At the r²SCAN level, La4Pt3 in R-3c (treated as non-magnetic) shows a volume per atom of 27.9 Å³ per atom.

According to r²SCAN, Cs2IrReO8 in I-42m has a volume per atom of 22.0 Å³ per atom.

At the r²SCAN+rVV10 level, HgTaS2 in Pmc21 (wavelength: 1200, thickness: 10) shows a color coordinate a* of 4, a yellowness (b*) of -8, a C* value in CIELAB colour space of 9, a flat-surface absorptance averaged over the solar spectrum of 61 %, a luminous transmittance in daylight (10 nm film) of 70 % and a spectral bandwidth of optical hyperbolicity of 0.68 eV.

At the r²SCAN+rVV10 level, BeThO3 in P21 shows a lowest optical phonon frequency of 76 cm-1, a max. Gamma-point phonon frequency (incl. LO/TO splitting) of 1094 cm-1 and a total width Δω of the hyperbolic spectral ranges of 558 cm-1.

According to r²SCAN+rVV10, HfZrSbI2 in P3m1 has a net spin moment of 0.00 μB per atom.

According to GW (G₀W₀@r²SCAN), RbBrF in I4/mmm has a theoretical band gap Eg of 5.44 eV.

According to r²SCAN, ThSi2As4 in Cccm has a density ρ of 5.87 g/cm3, a cohesive energy (E_coh) of 4.34 eV/atom and an electronic density of states at the Fermi level N(EF) of 0.018 per eV per atom.

At the r²SCAN level, Mg3GaN3 in R3m shows a volume per atom of 12.1 Å³ per atom.

According to r²SCAN, ZrTcSb in I4/mmm (species: O2) has a −ΔE_rxn for O2 uptake of 9.84 eV per molecule and an O2 uptake by weight in the first reaction step of 5.1 %.

According to HSE, Cs2SiF6 in Fm-3m has a theoretical band gap Eg of 9.07 eV.

According to r²SCAN+rVV10, KCuP2Se5 in P21/c has a density ρ of 4.06 g/cm3, a decomposition energy ΔEd (compound minus competing phases) of -21 meV atom⁻¹ and a cohesive energy (E_coh) of 3.29 eV/atom.

According to r²SCAN+rVV10, K2Cu2Te5 in Cmcm has a volume per atom of 28.9 Å³ per atom.

At the HSE level, TlIn3Br4 in Pmm2 shows a theoretical band gap Eg of 1.59 eV.

According to r²SCAN+rVV10, Cs3InGe3Cl12 in R3m has a maximum electromechanical coupling coefficient k_t² of 19.8 %, a maximum longitudinal piezoelectric strain coefficient of 29.5 pC/N, a maximum longitudinal piezoelectric stress coefficient of 0.86 C m⁻², a maximum effective transverse piezoelectric coefficient e31,f of 0.38 C m⁻², a largest g33 over all crystal orientations of 231.2 mV m/N and a maximum energy harvesting figure of merit e31,f²/ε of 1.2 GPa.

At the r²SCAN level, Ag2PbSiS4 in Ama2 shows a density ρ of 5.45 g/cm3, a decomposition energy ΔEd (compound minus competing phases) of 0 meV atom⁻¹ and a cohesive energy (E_coh) of 3.66 eV/atom.

According to GGA-PBEsol, SmCu2Ge2 in I4/mmm has a PBEsol orientation-averaged coefficient of linear thermal expansion α at room temperature in the full quasiharmonic approximation of 14.6 ppm/K and a PBEsol thermal expansion mode cancellation ratio −α_neg/α_pos at room temperature of 0.0 %.